Q: What does RPBE//rev-vdW-DF2 give for the reaction CH2CH2OH* → CH2CHOH* + H* on Mo(110)?
A: The intrinsic activation energy of the surface step, from the adsorbed reactant is 0.37 eV.

Q: What does RPBE//rev-vdW-DF2 give for cyclo[C(CH2CH3)CH2CH2CH2CH2]* → cyclo[C(CH2CH3)CH2CH2CH2CH]* + H* on Ru(10-11)?
A: The intrinsic activation energy of the surface step, from the adsorbed reactant is 0.10 eV.